## β-Si3N4(0001) termination carrying 6.0 NH2 + 6.0 NH per nm², O atom (in a molecule with no bond to the surface; bonded to C; one of 6 alike) of intact adsorbed dicobalt hexacarbonyl tert-butylacetylene, at a coverage of 0.67/nm²
r2SCAN+rVV10 results
d(O–C): 1.14 angstrom
vertical distance above the highest heavy atom of the adsorbate-free surface: 2.8 angstrom

## oxidation of SiH(SiH3)F-SiH3 (a cluster analogue of silicon) at its Si-Si linkage by H2O2 plus HCl in aqueous media, +3 explicit H2O, [etchant] = 1 mol/L, preassociated, alternative to the lowest path, single-step oxidation
DLPNO-CCSD(T)/CBS//B3LYP-D4 plus ωB97M-V/SMD solvation results
remark: this method missed its lab check
Gibbs energy of activation at 25 °C taken as the largest increase from the reactants or any preceding minimum: 100.9 kJ mol⁻¹

## Si2H6* → 2 SiH3* step on the Si-terminated Mo3Si(110) surface at a precoverage of 3.0 CO per nm², A = 1.35 nm²
RPBE//rev-vdW-DF2 results
remark: the clean surface's value is doubtful
change in apparent activation energy relative to the clean surface, both measured from the gas phase: 0.08 eV

## reaction Mo(PhMe)2* → Mo(PhMe)* + PhMe* on Mo(110) precovered with 9.1 NH per nm², A = 1.75 nm²
harmonic transition-state theory on r2SCAN+rVV10//rev-vdW-DF2 results
remark: the same calculation in rev-vdW-DF2 missed its lab check on clean surfaces' barriers; the layer has a lower arrangement that the search missed; the path may rise further; any barrier to entering the layer is left out; only an estimate, as no saddle converged; may be too fast, as any rise to the separated fragments isn't counted
log10 γ (reaction probability per gas-phase collision with the surface, no blocking by the layer, 300 °C): -0.5

## regular Ge-Ge bond plus F near the GeO2-on-Ge(001) interface, Ge side of interface 1, d = 1.1 Å
hybrid DFT (HSE06) results
remark: one site in one model
spin-only total magnetic moment of the supercell, charge state 0: 1 μB
nearest-neighbour distance of the F atom (F–Ge), q = 0: 1.790 angstrom
Q(F) from IAO analysis, charge state 0: -0.55 e
highest Hirshfeld atomic spin density, on Ge, q = 0: 0.40 μB

## vapor-phase conversion of Ni(CH3)Cl and Al(CH3)3 into Ni(CH3)2 and Al(CH3)2Cl by exchange of ligands
ωB97X-D3(BJ) results
remark: a ground state's spin is unsure
reaction entropy ΔS_r (298 K, 1 bar): 2.0 J/(mol K)
zero-point vibrational energy contribution to the heat of reaction: 0.5 kJ mol⁻¹

## Si(111), with one OH on each top Si atom, reaction O-H* + SiH3(NiPr2) → O-SiH3* + HNiPr2 (first ligand exchange), simulation cell of area 1.15 nm²
transition-state theory on HSE06-D3(BJ)//r2SCAN+rVV10 with a ωB97M-V cluster correction results
remark: r2SCAN+rVV10 missed its lab check on barriers
common logarithm of the rate coefficient in s⁻¹ for reaction from the adsorbed state at T = 100 °C: 6.1
common logarithm of the rate coefficient in s⁻¹ for reaction from the adsorbed state at T = 200 °C: 7.3
common logarithm of the rate coefficient in s⁻¹ for reaction from the adsorbed state at T = 300 °C: 8.1
common logarithm of the rate coefficient in s⁻¹ for reaction from the adsorbed state at T = 400 °C: 8.7

## α-GaN, Fe–N complex (Fe_Ga–N_i), charge 0, spin 2, about Cs symmetry, nucleus: Ga with 4 N at 1.86 to 1.92 Å, 3.49 Å from the atom with the most spin
hybrid DFT (HSE06) results
remark: the isotropic part lacks core polarization
isotropic hyperfine parameter a(⁶⁹Ga): -18.5 MHz
⁶⁹Ga anisotropic hyperfine parameter b (A∥ = a + 2b): -2.61 MHz